First-principles data

[DFT-HSE06] Na₃ScBr₆ [C2]: calculated band gap = 4.7 eV
[G0W0@r²SCAN (with r²SCAN's spin-orbit coupling added)] wurtz-stannite Li₂CdGeO₄: calculated least direct gap by G0W0 with spin-orbit coupling = 5.20 eV, calculated excess of the least direct gap over the band gap by G0W0 with spin-orbit coupling = 0.21 eV
[the Bethe-Salpeter equation (on r²SCAN's bands)] lithium hafnium chloride [R3̄]: total oscillator strength of the first bright exciton = 0.15 per nm³, height of the lowest singlet exciton above the lowest triplet = 234.3 meV, best-polarised oscillator strength of the first bright exciton = 0.2 per nm³, binding energy of the lowest singlet exciton by the Bethe-Salpeter equation = 1.852 eV, height of the first bright exciton above the lowest singlet = 81 meV, separation of the lowest singlet from the first that isn't dark = 81 meV
[DFT-r2SCAN] Al4As2O9 [Pbam] (remark: without LO-TO splitting): top optical phonon = 1002 cm⁻¹
[DFT-HSE06] Sr3In2P4 [Pnnm]: calculated band gap = 1.3 eV
[DFT-r2SCAN] MgCdPb [P4mm]: energy of formation = 0.0 eV per atom
[DFT-r2SCAN] Pd₂PbBi [P6̄m2]: calculated band gap = 0.0 eV
[DFT-HSE06] Cs₂HgPdCl₆ [I4/mmm]: calculated least direct gap = 2.40 eV
[r²SCAN+rVV10] BaPbS₂ [Pm]: mean mass of the heavier carrier = 0.43 mₑ
[r²SCAN with spin-orbit coupling] Tl₂HgSnTe₄ [I4̄2m]: inversion energy by r2SCAN (negative if inverted) = 0.98 eV
[r²SCAN+D4] PtI2 [Pnnm]: volume = 36 Å³ per atom
[DFT-r2SCAN] Ga₄GeSiTe₂ [I4̄]: volume = 26 Å³ per atom